crystal; symmetry; theory; energy below which phonons contribute half of the electrical resistivity at 77 K [meV]
V5B6; Cmmm, #65; DFT (r2SCAN); 35
In5Bi3; I4/mcm, #140; PBEsol + spin-orbit coupling; 4.5
V6C5; P3112, #151; DFT (PBEsol); 30
YPd2Sn; Fm-3m; PBEsol + spin-orbit coupling; 3.7
BaIr2B2; I4/mmm, #139; PBEsol + spin-orbit coupling; 12
Y3MgIn2; Cmmm, #65; DFT (r2SCAN); 11
Ni3Sn4; R-3m; DFT (r2SCAN); 13
Ir3Ge7-type Mo3Sb7; -; PBEsol + spin-orbit coupling; 13
Zr5AlSn3; P63/mcm, #193; PBEsol + spin-orbit coupling; 11
Ti2ZnGa3; Cmmm, #65; DFT (r2SCAN); 19
CaHgSn; P63mc; DFT (r2SCAN); 6.6
LaYPd4Sn2; P-6m2, #187; DFT (r2SCAN); 9.4